Calculated properties

SrAl₂HfO₆ (P4/mmm, No. 123) was studied in PBE (remark: doubtful), where its hole mass (harmonic mean over directions) equals 0.863 m_e.